DFT results

Within PW6B95-D3(BJ)//ωB97X-D3(BJ), the gas-phase oxygen transfer Rh(Me-amd)(CO)2 + N2O → RhO(Me-amd)(CO)2 + N2 (Me-amd: N,N'-dimethylacetamidinate) (remark: the same calculation in ωB97M-V missed its lab check on activation energies; part of the path wasn't followed, so the barrier may be higher; a far lower saddle may exist) is found to have an enthalpy barrier at 298 K with respect to the free reactants on the singlet potential energy surface of 180.4 kJ/mol. Within r²SCAN, a freestanding 0.83-nm-thick (110)-oriented thin film of Al2Pt (space group Fm-3m, cubic) (4 atomic layers) is found to have an electronic density of states at the Fermi energy, N(E_F) of 0.397 states/(eV atom). Within r²SCAN, a nearest-neighbor Ta(Zr)–Sc(Zr) pair in monoclinic ZrO2 (space group P2_1/c, monoclinic) (charge 0, atom: O with 1 Ta at 2.04 Å, 2 Zr at 2.16 to 2.27 Å and 1 Sc at 2.39 Å, 2.0 Å from the defect) is found to have a net Bader charge on O in the ground state of -1.31 e and a shift in the QTAIM atomic charge of O from its value in the defect-free crystal of 0.05 e. substitutional Te on the Se sublattice next to an adjacent V_Se in the same Se sublayer of unsupported monolayer 2H-WSe2 was studied in r2SCAN+rVV10+SOC (remark: such values missed their lab check), where its charge-state transition level (0/-) referenced to the VBM equals 1.26 eV, its charge-state transition level (0/-) under the CBM equals 0.15 eV and its absolute (0/-1) transition level (vacuum level = 0) equals -3.83 eV. Within PBEsol on HSE06 geometries, a Co(Al) center in w-AlN (charge +1, spin 5/2, about C3v symmetry, nucleus: Al with 4 N at 1.88 to 1.94 Å, 3.1 Å from the atom with the most spin, mean of 3 alike) (remark: the isotropic part lacks core polarization) is found to have a ²⁷Al isotropic hyperfine coupling constant of 2.30 MHz and a ²⁷Al dipolar hyperfine coupling b (A_∥ = a_iso + 2b) of 1.01 MHz. The 19 O atoms (those within 4 Å of the defect) at an O vacancy with one H 2.6 Å away (charge -1; as H on metal; the missing O was bonded to 2 In and 2 Zn; the metals nearest to the vacant site are In at 1.6 Å, In at 1.9 Å, Zn at 2.6 Å, Zn at 2.7 Å and Zn at 2.9 Å) in amorphous 5:1:6 indium-gallium-zinc oxide was studied in r²SCAN (remark: not checked against measurements; a learned potential made the glass; it may ionize in a larger cell; metals trap two of the electrons, and in HSE06 such forms are almost never as stable as charge +1; without the cell's charged background, about 0.2 eV higher per unit of positive charge), where its initial-state contribution to the mean oxygen 1s binding-energy shift from the same atoms in the absence of the defect equals -0.17 eV. Within HISS, H_i in the interfacial region of SiO2 on Ge(001) (4.2 Å into the Ge from interface 2, bonded to 2 Ge at charge +1, bonded to 1 Ge at charge -1) (remark: one site in one model; its depth differs with its charge; the same calculation in HSE06 missed its lab check) is found to have an effective correlation energy U (negative for negative-U behavior), charge state 0 of 0.07 eV. Within PBEsol on r2SCAN geometries, Na substituting for Nb in amorphous NbN (mean over sites) (remark: not checked against measurements; a learned potential made the glass; sites were chosen for an easy hop of the host's atom) is found to have an attractive interaction energy with a neighbouring Nb vacancy (negative if repulsive) of 0.11 eV, a hopping barrier to a neighbouring vacant Nb site of 0.34 eV and a relative activation energy for vacancy hopping vs Nb (barrier difference less binding) of -1.63 eV. B–O hydrolysis assisted by H3PO4(aq) in borosilicate glass modeled as the BF2–OSi(OH)3 cluster (3 further explicit waters, etchant at 1 mol/L, associative path) was studied in LC-ωPBE-D3(BJ)/SMD//B3LYP-D4 (remark: this method missed its lab check; a deeper minimum may come first, from which it would be higher), where its Gibbs energy of activation at 25 °C taken as the largest increase from the reactants or any preceding minimum equals 50.6 kJ/mol and its log10 of the per-bond transition state theory rate in s⁻¹ at 25 °C in 1 M etchant equals 3.9. Within r²SCAN, InP (F-43m) with As on 3.12% of the P sites (6.1×10²⁰ cm⁻³) (periodic array of neutral dopants, at the undoped r2SCAN+rVV10 lattice, site symmetry -43m) (remark: not checked against measurements) is found to have an average distance from As to its nearest neighbors of 2.608 Å, an off-centre displacement of arsenic of 0.00 Å and a mean NN distance d_NN of the replaced atom (undoped host) of 2.549 Å. Within HSE, Pt on Zn's site in wurtzite ZnO (space group P63mc) (charge -1, spin 1/2, about Cs symmetry, nucleus: Pt with 3 O at 2.04 to 2.29 Å and 2 Zn at 2.67 to 2.68 Å, part of the defect and with the most spin) (remark: transition-metal guests' couplings missed their lab check; much of the isotropic part may be the PAW potential's error; the orbital term is left out, and may be large) is found to have a principal component of A(¹⁹⁵Pt) with the smallest absolute value of 3705 MHz, a middle-magnitude principal ¹⁹⁵Pt HFCC of 4157 MHz, a ¹⁹⁵Pt hyperfine A-tensor eigenvalue of greatest magnitude of 4379 MHz and a core contribution to the ¹⁹⁵Pt Fermi-contact term (A_1c) of -909 MHz. the gas-phase protolysis SiHI2NH2 + NH3 → SiI2(NH2)2 + H2 was studied in ωB97M-V//ωB97X-D3(BJ) (remark: this method missed its lab check on activation energies), where its enthalpy barrier at 298 K with respect to the free reactants on the singlet potential energy surface equals 123.0 kJ/mol. Within ωB97X-D3(BJ), the gas-phase oxidative addition WCp2 + H2S → WHCp2(SH) is found to have a Hirshfeld atomic charge q(W) in the product of 0.25 e. the reaction Co(EtCp)2* → Co(EtCp)* + (EtCp)* on Co/Si-terminated CoSi2(110) was studied in r2SCAN+rVV10//rev-vdW-DF2 (remark: the same calculation in rev-vdW-DF2 missed its lab check; DFT didn't follow the whole path), where its activation barrier relative to the adsorbed reactant equals 1.61 eV and its apparent activation energy relative to the gas-phase reactant equals -0.14 eV. Within GGA-PBEsol, the band of the symmetric Si-C stretch of CH3 bonded to Si (one mode per cell) at the reacting site before the step SiMe3* → SiMe2* + Me* (earlier: SiMe3(NMe2) dissociates at its bond to NMe2) on pristine Al(111) slab (1.1 nm² cell) is found to have an avg. bond length (stretching bonds) of 1.894 Å. the reaction CH3C(O)CHC(CH2)O* → CH3C(O)CHCCH2* + O* on Si-terminated IrSi(011) (axes b < a < c) precovered with 2.5 OH per nm² (1.57 nm² cell) was studied in rev-vdW-DF2 (remark: not checked against measurements), where its ΔE_r (each adsorbed species calculated separately) equals 0.73 eV.